Relaxed structures from a DFT study of Co(CO)2 adsorbed on Al/Co-terminated CoAl(110) precovered with 5.5 AlCl per nm²

They can include metastable forms and reference structures, such as a clean host or a free molecule. Learned potentials proposed many of the starting structures, and made any amorphous part.

A slab (Al37C2Cl5Co33O2), relaxed in rev-vdW-DF2 with the first 32 atoms held:
79
Lattice="9.8332 0 0 -3.2777 9.2708 0 0 0 25" pbc="T T F"
Al 0 0 6
Co 2.458 0 6
Al 4.917 0 6
Co 7.375 0 6
Co -0.819 2.318 6
Al 1.639 2.318 6
Co 4.097 2.318 6
Al 6.555 2.318 6
Al -1.639 4.635 6
Co 0.819 4.635 6
Al 3.278 4.635 6
Co 5.736 4.635 6
Co -2.458 6.953 6
Al 0 6.953 6
Co 2.458 6.953 6
Al 4.917 6.953 6
Co 0.819 1.159 8.007
Al 3.278 1.159 8.007
Co 5.736 1.159 8.007
Al 8.194 1.159 8.007
Al 0 3.477 8.007
Co 2.458 3.477 8.007
Al 4.917 3.477 8.007
Co 7.375 3.477 8.007
Co -0.819 5.794 8.007
Al 1.639 5.794 8.007
Co 4.097 5.794 8.007
Al 6.555 5.794 8.007
Al -1.639 8.112 8.007
Co 0.819 8.112 8.007
Al 3.278 8.112 8.007
Co 5.736 8.112 8.007
Co 2.445 0.005 10.013
Al 9.816 0.007 10.02
Al 1.635 2.329 10.008
Co 4.098 2.319 10.011
Al 6.554 2.319 10.016
Co 9.016 2.308 10.002
Al -1.632 4.639 10.003
Al 3.283 4.617 10.045
Co 5.742 4.62 10.002
Co 0.827 4.658 10.014
Al 4.922 6.943 10.006
Co -2.447 6.962 9.982
Al 0.012 6.963 10.031
Co 2.452 6.951 10.022
Al 1.633 9.258 10.015
Co 4.101 9.262 10.02
Al 3.27 1.139 11.992
Co 5.68 1.142 11.973
Co 2.455 3.421 12.041
Co 7.415 3.474 11.983
Al -0.002 3.564 11.958
Co 4.14 5.799 11.99
Al 6.609 5.769 11.963
Al -1.68 8.136 11.984
Al 3.297 8.085 12.04
Al 8.082 1.126 12.089
Co 0.826 1.208 12.073
Al 1.711 5.784 12.108
Co -0.81 5.85 12.064
Co 5.757 8.072 12.055
Al 4.957 3.485 12.172
Co 0.819 8.107 12.155
C 1.169 2.456 13.595
Al 5.009 0.19 13.933
Co -0.624 2.24 13.883
Al -1.548 4.493 14.017
Al 4.989 6.596 13.959
Al -0.193 7.08 14.025
O 2.195 2.894 14.117
Al 6.337 9.181 14.082
Cl 6.478 5.197 15.325
Cl -1.697 8.45 15.357
C 8.742 2.19 15.56
Cl 0.085 5.596 15.665
Cl 4.734 8.041 15.658
Cl 4.879 0.457 16.022
O 8.465 2.173 16.689

A slab (Al37C2Cl5Co33O2, net moment 0.1 μB), relaxed in rev-vdW-DF2 with the first 32 atoms held:
79
Lattice="9.8332 0 0 -3.2777 9.2708 0 0 0 25" pbc="T T F"
Al 0 0 6
Co 2.458 0 6
Al 4.917 0 6
Co 7.375 0 6
Co -0.819 2.318 6
Al 1.639 2.318 6
Co 4.097 2.318 6
Al 6.555 2.318 6
Al -1.639 4.635 6
Co 0.819 4.635 6
Al 3.278 4.635 6
Co 5.736 4.635 6
Co -2.458 6.953 6
Al 0 6.953 6
Co 2.458 6.953 6
Al 4.917 6.953 6
Co 0.819 1.159 8.007
Al 3.278 1.159 8.007
Co 5.736 1.159 8.007
Al 8.194 1.159 8.007
Al 0 3.477 8.007
Co 2.458 3.477 8.007
Al 4.917 3.477 8.007
Co 7.375 3.477 8.007
Co -0.819 5.794 8.007
Al 1.639 5.794 8.007
Co 4.097 5.794 8.007
Al 6.555 5.794 8.007
Al -1.639 8.112 8.007
Co 0.819 8.112 8.007
Al 3.278 8.112 8.007
Co 5.736 8.112 8.007
Co 2.452 0.007 10.008
Al 9.807 0.001 10.015
Al 1.641 2.335 10.009
Co 4.109 2.31 10.004
Al 6.556 2.317 10.037
Co 9.012 2.315 10.002
Al -1.62 4.629 10.024
Al 3.291 4.627 9.993
Co 5.756 4.613 10.004
Co 0.814 4.663 10.018
Al 4.918 6.942 10.006
Co -2.456 6.951 9.981
Al 0.008 6.961 10.037
Co 2.444 6.957 10.014
Al 1.622 9.263 10.022
Co 4.098 9.267 10.018
Co 2.529 3.515 11.916
Co 5.663 1.118 11.981
Co 0.774 1.152 11.957
Co 7.434 3.483 12.011
Co 4.122 5.77 11.957
Al 6.589 5.769 11.983
Al -1.677 8.13 11.954
Al 3.286 8.086 12.021
Al 8.082 1.144 12.125
Al 3.207 1.196 12.07
Al 0.085 3.505 12.055
Co -0.818 5.839 12.08
Al 1.703 5.796 12.131
Co 5.729 8.057 12.068
Al 4.966 3.473 12.206
Co 0.804 8.117 12.157
Al 0.001 0.042 13.926
Al 5.035 0.129 13.974
Co -0.681 2.312 13.995
Al -1.585 4.556 14.045
Al 4.897 6.665 13.954
Al -0.219 7.108 14.03
C 0.841 2.801 14.709
O 1.833 3.039 15.26
Cl 6.372 5.312 15.313
C 8.156 1.895 15.378
Cl -1.841 8.436 15.419
Cl 3.738 7.628 15.531
Cl -0.025 5.727 15.752
Cl 4.489 0.749 15.918
O 7.58 1.711 16.366

A slab (Al37C2Cl5Co33O2), relaxed in rev-vdW-DF2 with the first 32 atoms held:
79
Lattice="9.8332 0 0 -3.2777 9.2708 0 0 0 25" pbc="T T F"
Al 0 0 6
Co 2.458 0 6
Al 4.917 0 6
Co 7.375 0 6
Co -0.819 2.318 6
Al 1.639 2.318 6
Co 4.097 2.318 6
Al 6.555 2.318 6
Al -1.639 4.635 6
Co 0.819 4.635 6
Al 3.278 4.635 6
Co 5.736 4.635 6
Co -2.458 6.953 6
Al 0 6.953 6
Co 2.458 6.953 6
Al 4.917 6.953 6
Co 0.819 1.159 8.007
Al 3.278 1.159 8.007
Co 5.736 1.159 8.007
Al 8.194 1.159 8.007
Al 0 3.477 8.007
Co 2.458 3.477 8.007
Al 4.917 3.477 8.007
Co 7.375 3.477 8.007
Co -0.819 5.794 8.007
Al 1.639 5.794 8.007
Co 4.097 5.794 8.007
Al 6.555 5.794 8.007
Al -1.639 8.112 8.007
Co 0.819 8.112 8.007
Al 3.278 8.112 8.007
Co 5.736 8.112 8.007
Al 0.006 0.003 10.04
Co 2.429 0.017 10.044
Al 4.902 0.009 10.011
Al 1.632 2.323 10.039
Co 4.103 2.312 9.997
Al 6.56 2.301 10.021
Co 9.013 2.31 10.008
Al -1.623 4.631 9.999
Co 0.841 4.648 9.991
Co 5.753 4.627 10.013
Al 3.289 4.655 10.011
Co 2.454 6.946 10.012
Al 4.913 6.931 10.014
Al -0.011 6.963 10.006
Co 7.372 6.957 10
Co 4.085 9.261 10
Co -0.833 5.787 11.939
Al 8.152 1.055 12.018
Al 0.096 3.529 12.002
Al 4.943 3.47 11.983
Co 7.411 3.463 12.028
Co 2.533 3.564 11.965
Al 6.589 5.769 12.045
Co 5.72 8.045 11.957
Al 3.251 8.091 12
Co 0.791 8.16 11.966
Co 5.688 1.145 12.096
Al 3.208 1.229 12.063
Co 4.098 5.787 12.14
Al 1.579 5.859 12.147
Co 0.748 1.191 12.192
Al -1.646 8.088 12.175
Co 9.028 2.272 13.906
Al 5.01 7.106 13.932
Al 1.477 9.1 13.923
Al 6.595 2.329 13.961
Al 3.317 4.435 14.026
Al -1.318 4.673 13.963
C 0.825 1.179 14.053
O 1.476 0.789 14.959
Cl 5.131 3.351 15.388
C 8.817 2.312 15.642
Cl 2.042 4.88 15.673
Cl -1.894 5.707 15.724
Cl 4.833 7.564 15.969
Cl 1.481 9.032 16.016
O 8.733 2.294 16.794

A slab (Al37C2Cl5Co33O2), relaxed in rev-vdW-DF2 with the first 32 atoms held:
79
Lattice="9.8332 0 0 -3.2777 9.2708 0 0 0 25" pbc="T T F"
Al 0 0 6
Co 2.458 0 6
Al 4.917 0 6
Co 7.375 0 6
Co -0.819 2.318 6
Al 1.639 2.318 6
Co 4.097 2.318 6
Al 6.555 2.318 6
Al -1.639 4.635 6
Co 0.819 4.635 6
Al 3.278 4.635 6
Co 5.736 4.635 6
Co -2.458 6.953 6
Al 0 6.953 6
Co 2.458 6.953 6
Al 4.917 6.953 6
Co 0.819 1.159 8.007
Al 3.278 1.159 8.007
Co 5.736 1.159 8.007
Al 8.194 1.159 8.007
Al 0 3.477 8.007
Co 2.458 3.477 8.007
Al 4.917 3.477 8.007
Co 7.375 3.477 8.007
Co -0.819 5.794 8.007
Al 1.639 5.794 8.007
Co 4.097 5.794 8.007
Al 6.555 5.794 8.007
Al -1.639 8.112 8.007
Co 0.819 8.112 8.007
Al 3.278 8.112 8.007
Co 5.736 8.112 8.007
Co 2.433 0.006 10.014
Al 4.914 0.012 9.996
Co 7.379 0.012 9.998
Al 1.641 2.318 10.004
Co 4.099 2.326 10.031
Co 9.005 2.308 9.995
Co 0.841 4.641 9.992
Co 5.751 4.622 10.04
Al 8.185 4.64 10.006
Co 2.466 6.939 9.983
Al 4.923 6.938 10.003
Al 0.001 6.953 9.988
Co 7.368 6.962 10.019
Al -3.27 9.268 10.024
Al 6.543 2.322 10.051
Al 3.277 4.63 10.06
Al -0.006 3.543 11.909
Co -0.807 5.796 11.945
Co 0.833 8.114 11.915
Al 3.251 8.126 11.948
Al 3.279 1.116 12.019
Al 8.149 1.114 12.007
Co 4.13 5.836 12.012
Co 5.736 8.088 12.026
Co 0.847 1.18 12.09
Co 5.679 1.156 12.115
Co 2.432 3.415 12.065
Al 4.904 3.519 12.137
Co 7.396 3.472 12.094
Al 6.588 5.784 12.095
Al -1.583 8.074 12.129
Al 1.653 5.838 12.16
C 1.156 2.595 13.55
Co -0.645 2.27 13.9
Al 6.706 2.209 14.04
Al -1.22 4.681 13.99
Al 4.667 6.958 13.966
Al 1.446 8.985 13.985
Al 6.375 9.252 13.97
O 2.182 3.03 14.082
Cl 2.945 7.802 15.359
Cl 3.209 0.141 15.454
C -0.706 2.182 15.641
Cl 6.172 7.765 15.667
Cl 5.745 2.768 15.855
Cl -1.105 5.537 15.92
O -0.675 2.12 16.797

A slab (Al37C2Cl5Co33O2, net moment 0.6 μB), relaxed in rev-vdW-DF2 with the first 32 atoms held:
79
Lattice="9.8332 0 0 -3.2777 9.2708 0 0 0 25" pbc="T T F"
Al 0 0 6
Co 2.458 0 6
Al 4.917 0 6
Co 7.375 0 6
Co -0.819 2.318 6
Al 1.639 2.318 6
Co 4.097 2.318 6
Al 6.555 2.318 6
Al -1.639 4.635 6
Co 0.819 4.635 6
Al 3.278 4.635 6
Co 5.736 4.635 6
Co -2.458 6.953 6
Al 0 6.953 6
Co 2.458 6.953 6
Al 4.917 6.953 6
Co 0.819 1.159 8.007
Al 3.278 1.159 8.007
Co 5.736 1.159 8.007
Al 8.194 1.159 8.007
Al 0 3.477 8.007
Co 2.458 3.477 8.007
Al 4.917 3.477 8.007
Co 7.375 3.477 8.007
Co -0.819 5.794 8.007
Al 1.639 5.794 8.007
Co 4.097 5.794 8.007
Al 6.555 5.794 8.007
Al -1.639 8.112 8.007
Co 0.819 8.112 8.007
Al 3.278 8.112 8.007
Co 5.736 8.112 8.007
Al 1.619 2.296 9.94
Al 0.007 0.011 9.975
Co 2.47 0.001 9.996
Co 7.367 0.003 9.992
Co 4.101 2.315 10.024
Al 6.543 2.326 10.023
Co 8.999 2.34 10.014
Co 0.812 4.641 10.04
Al 8.181 4.647 10.039
Al 3.291 4.653 10.006
Co -2.443 6.939 10.004
Al 0.009 6.94 10.024
Al 4.917 6.948 10.027
Al 1.654 9.261 10.012
Co 5.739 4.626 10.072
Co 2.452 6.947 10.06
Al 8.209 1.146 11.932
Co 2.378 3.361 11.889
Al -1.647 8.137 11.93
Co 5.797 8.188 11.94
Al 3.301 1.123 11.985
Al -0.051 3.49 11.998
Co 5.762 1.126 12.082
Co 0.856 1.229 12.126
Al 4.859 3.47 12.098
Al 1.675 5.762 12.114
Al 6.532 5.881 12.069
Co 0.81 8.125 12.081
Al 3.371 8.107 12.061
Co 7.334 3.479 12.18
Co -0.803 5.81 12.176
Co 4.133 5.838 12.153
C 1.65 2.364 13.332
Co 3.052 4.318 13.833
Al 6.473 9.152 13.912
Al 6.704 2.139 14.01
Al 8.189 4.639 14.009
C 4.265 5.725 13.955
Al -0.159 7.134 14.012
Al 1.654 9.255 13.969
O 1.951 2.812 14.47
O 4.667 6.004 15.049
Cl 8.4 0.997 15.408
Cl -1.832 8.291 15.408
Cl 1.437 7.553 15.649
Cl 5.118 1.692 15.654
Cl -1.448 4.655 16.137

A slab (Al37Cl5Co32), relaxed in rev-vdW-DF2 with the first 32 atoms held:
74
Lattice="9.8332 0 0 -3.2777 9.2708 0 0 0 25" pbc="T T F"
Al 0 0 6
Co 2.458 0 6
Al 4.917 0 6
Co 7.375 0 6
Co -0.819 2.318 6
Al 1.639 2.318 6
Co 4.097 2.318 6
Al 6.555 2.318 6
Al -1.639 4.635 6
Co 0.819 4.635 6
Al 3.278 4.635 6
Co 5.736 4.635 6
Co -2.458 6.953 6
Al 0 6.953 6
Co 2.458 6.953 6
Al 4.917 6.953 6
Co 0.819 1.159 8.007
Al 3.278 1.159 8.007
Co 5.736 1.159 8.007
Al 8.194 1.159 8.007
Al 0 3.477 8.007
Co 2.458 3.477 8.007
Al 4.917 3.477 8.007
Co 7.375 3.477 8.007
Co -0.819 5.794 8.007
Al 1.639 5.794 8.007
Co 4.097 5.794 8.007
Al 6.555 5.794 8.007
Al -1.639 8.112 8.007
Co 0.819 8.112 8.007
Al 3.278 8.112 8.007
Co 5.736 8.112 8.007
Al 0.016 0.001 10.007
Al 4.912 0.011 10.014
Co 7.369 0.012 10.018
Al 1.633 2.312 10.017
Co 4.107 2.308 9.991
Al 6.568 2.307 10.031
Co 8.995 2.32 10.027
Al -1.629 4.62 10.015
Co 0.82 4.643 10.005
Co 5.746 4.634 9.996
Al 3.267 4.655 10.008
Co -2.456 6.948 10.002
Al 4.911 6.95 10.013
Al -0.012 6.957 10.02
Co 2.452 6.951 10.011
Co -0.811 9.265 10.01
Co 0.816 1.122 11.947
Al 4.889 3.498 11.918
Co 2.486 3.534 11.966
Co -0.84 5.752 11.98
Al 6.562 5.79 12.001
Al 3.273 8.104 11.992
Co 5.743 8.097 11.958
Co 0.809 8.164 11.977
Al 8.242 1.101 12.134
Al 3.215 1.229 12.093
Co 5.725 1.163 12.113
Al 0.091 3.435 12.074
Co 7.39 3.456 12.121
Al 1.571 5.846 12.123
Co 4.088 5.798 12.112
Al -1.641 8.08 12.2
Al 6.327 2.474 13.934
Al -1.479 4.764 13.925
Al 5.031 7.098 13.893
Al 1.536 9.086 13.917
Al 3.241 4.452 13.992
Cl 4.928 3.346 15.46
Cl 2.058 5.125 15.635
Cl -1.55 4.564 16.026
Cl 5.284 7.218 15.976
Cl 1.68 8.997 16.017
